CaLaAgTe3 in P21/m, no. 11 by optB86b-vdW (remark: doubtful: it includes the strain energy of another functional's geometry) -> formation energy -1.26 eV/atom